PBEsol predicts that Cu2Ba2Te (R-3m) has a net moment of 0.0 μB/atom.
r2SCAN gives Al4Mn3Si3 (Im-3m) a net moment of 0.6 μB/atom.
r2SCAN predicts that ZrC8 (P6/mmm) (remark: the magnetic order is undecided) has a net moment of 0.0 μB/atom.
r2SCAN predicts that Gd2O3 (Cmce) has a net moment of 0.0 μB/atom.
r2SCAN predicts that Ti2MgCa3O8 (P21/c) has a net moment of 0.0 μB/atom.
r2SCAN gives Ti3KON3 (P4/nmm) a net moment of 0.0 μB/atom.
r2SCAN predicts that Cs8H3S (R-3m) has a net moment of 0.1 μB/atom.
r2SCAN predicts that SnHfO3 (R-3) has a net moment of 0.0 μB/atom.
r2SCAN+rVV10 predicts that In8CAs7S31F (P1) has a net moment of 0.0 μB/atom.
r2SCAN gives KTP-type KSnO5As a net moment of 0.0 μB/atom.
r2SCAN predicts that Ti2LiO2N (P63/mmc) has a net moment of 0.0 μB/atom.
r2SCAN+rVV10 predicts that Sn3Na2GeAs4 (R3m) has a net moment of 0.0 μB/atom.
r2SCAN predicts that CsGdOs4Si2As2 (P4/mmm) (remark: the magnetic order is undecided) has a net moment of 0.0 μB/atom.
rev-vdW-DF2 predicts that PbZnCaAs2 (R-3m) has a net moment of 0.0 μB/atom.
r2SCAN0 predicts that Cs15Ca16CrI16Br32 (Fmm2) (remark: the magnetic order is undecided) has a net moment of 0.1 μB/atom.
r2SCAN gives ZrInCuS3 (Pnma) a net moment of 0.0 μB/atom.
r2SCAN predicts that SnIn2Cu2 (I4/mmm) has a net moment of 0.0 μB/atom.
r2SCAN+U gives inverse spinel Al2MgO4 (P4122) a net moment of 0.0 μB/atom.
HSE06 gives Sr3Ge7Si5O27 (P1) a net moment of 0.0 μB/atom.
r2SCAN gives AlInNiBr6 (P21/m) (remark: the magnetic order is undecided) a net moment of 0.2 μB/atom.
r2SCAN predicts that FeGa (Pnma) (remark: the magnetic order is undecided) has a net moment of 1.2 μB/atom.
r2SCAN gives Nb4SrC4 (I4/m) a net moment of 0.0 μB/atom.
r2SCAN gives scheelite NbLuO4 (I41/a) a net moment of 0.0 μB/atom.
r2SCAN+rVV10 gives Sr2BaSi3N6 (P21/c) a net moment of 0.0 μB/atom.